{"compound": "N2 W1 Zn1", "space_group": "P6₃mc", "method": "HSE06", "theoretical E_g^dir [eV]": 1.89, "density ρ [g/cm3]": 10.97, "E_hull (compound itself excluded from the hull) [meV atom⁻¹]": 5}
{"compound": "6H-silicon carbide", "method": "HSE06", "theoretical E_g^dir [eV]": 4.12, "lab value": "SiC (cubic, F-43m): smallest direct gap = 6.0 eV (300 K)"}